Sr2AuZn4Ga3 (P-4m2) by r²SCAN → ΔE_f -0.42 eV atom⁻¹
CaTiV(PO4)3 (Cc) by r2SCAN+U → ΔE_f -2.86 eV atom⁻¹
palladium vanadium telluride (Pd2VTe6) (C2/m) by r2SCAN+rVV10 → ΔE_f -0.35 eV atom⁻¹
Ba3Pd4Al2 intermetallic (C2/m) by r²SCAN → ΔE_f -0.67 eV atom⁻¹
lanthanum niobium iridium silicide (La2NbIr4Si3) (P-4m2) by r²SCAN → ΔE_f -1.02 eV atom⁻¹
potassium iron chromium sulfide (KFeCrS3) (P21/m) by r²SCAN → ΔE_f -1.05 eV atom⁻¹
NaO5PU (C2/c) by r2SCAN+U → ΔE_f -2.94 eV atom⁻¹
B5Ni12Si (Immm) by r²SCAN → ΔE_f -0.30 eV atom⁻¹
VNiIrGa intermetallic (I-4m2) by r²SCAN → ΔE_f -0.48 eV atom⁻¹
BaAg3Au intermetallic (I4mm) by r²SCAN → ΔE_f -0.29 eV atom⁻¹
Pd4Au3In (I4/mmm) by r²SCAN → ΔE_f -0.31 eV atom⁻¹
potassium lead copper fluoride (KPb2CuF8) (P-1) by r²SCAN → ΔE_f -2.32 eV atom⁻¹
RhAuZn2 intermetallic (P4/mmm) by r²SCAN → ΔE_f -0.41 eV atom⁻¹
TlBS3 (Cc) by r²SCAN → ΔE_f -0.45 eV atom⁻¹
barium gold tin selenide (BaAu2SnSe4) (Ama2) by r2SCAN+rVV10 → ΔE_f -0.73 eV atom⁻¹
Ca3Pt4Al4 intermetallic (I-43m) by r²SCAN → ΔE_f -1.00 eV atom⁻¹
C34H44 (P-1) by r2SCAN+rVV10 → ΔE_f -0.10 eV atom⁻¹
La2RuAl intermetallic (P63cm) by r²SCAN → ΔE_f -0.44 eV atom⁻¹
lithium strontium plutonium chloride (Li2SrPuCl8) (P2/m) by r2SCAN+rVV10 → ΔE_f -2.27 eV atom⁻¹
bismuth tantalum tungsten oxide (BiTaW2O10) (Amm2) by r²SCAN → ΔE_f -2.26 eV atom⁻¹
thallium manganese zirconium sulfide (TlMnZrS3) (Cmcm) by r²SCAN → ΔE_f -1.25 eV atom⁻¹
Ba2Au4Zn3In intermetallic (P-4m2) by r²SCAN → ΔE_f -0.56 eV atom⁻¹
Hf3Fe2Co7 intermetallic (R-3m) by r²SCAN → ΔE_f -0.20 eV atom⁻¹
silver bismuth fluoride (Ag2BiF6) (Pmn21) by r²SCAN → ΔE_f -1.84 eV atom⁻¹